* bare TiN(100) compared with a-Si3N4 terminated by 4.3 NH2 and 4.3 NH groups per nm², initial uptake of tricarbonyl(trimethylenemethane)ruthenium after the inhibitor trichloro(propyl)silane (100 Pa; a full layer wherever it stays), precursor at 10 Pa: transition-state theory on optB88-vdW//r²SCAN+rVV10 (no better than guessing on published processes) (remark: r2SCAN+rVV10 missed its lab check on sticking probabilities; first steps on ideal surfaces, not a film's selectivity; one patch of a glass that a learned potential made; the limits are for a further step that takes 1 s or no time; the slab has a lower form; this approach missed its lab check on selectivity; uptake on Si3N4 is rough; uptake on TiN(100) is rough) lower-bound log₁₀ uptake-rate ratio, TiN(100)/Si3N4, at 250 °C 8.9, lower-bound log₁₀ uptake-rate ratio, TiN(100)/Si3N4, at 350 °C 5.3, upper limit of lg(R_TiN(100)/R_Si3N4) at T = 250 °C 11.1, upper limit of lg(R_TiN(100)/R_Si3N4) at T = 350 °C 9.0